r²SCAN predicts that PtNiMn₂S₄O₁₆ (space group C2/m, monoclinic) (remark: doubtful: it includes the strain energy of another functional's geometry) has a ΔH_mix relative to MnNiS₂O₈ (P3̄m1) and MnPtS₂O₈ (P3̄m1) of 9.852 meV atom⁻¹.